Calculated properties

Q: What does PBEsol give for Si on Mo's site in a stack of monoclinic HfO2(010) between Mo(110) electrodes (electrode termination layer at interface 1, bonded to 10 Mo and 1 O atoms, sheet density 9.4×10¹³/cm²) (remark: one site in one model; only its sign was checked against measurements)?
A: The shift of the electron barrier (positive if the effective work function rises) is 0.01 eV.